Calculated properties

| formula | space group | case | functional | remark | surface energy [J/m^2] |
|---|---|---|---|---|---|
| AcInSr | P63/mmc, No. 194 | (11-23) slab | r²SCAN | perhaps lowered by a distortion | 0.71 |
| Ge6Mn6Tb | P6/mmm, No. 191 | (10-10) slab | RPBE | - | 1.30 |
| VFeAs2 | Pmc21 | (110) surface | r²SCAN | - | 1.14 |
| GeIn3O6 | Cmc21, No. 36 | (111) slab | r²SCAN | - | 0.46 |
| O6TiZr2 | P42/mnm, No. 136 | (110) slab | r²SCAN | - | 0.83 |
| As4MgSn2Zn | I-4, No. 82 | (102) slab | r2SCAN+rVV10 | - | 0.81 |
| NiSc2Si | Fm-3m, No. 225 | (110) slab, non-spin-polarized | r2SCAN+rVV10 | - | 1.36 |
| Al2N2Ti3V | P3m1, No. 156 | (01-11) slab | r²SCAN | - | 2.02 |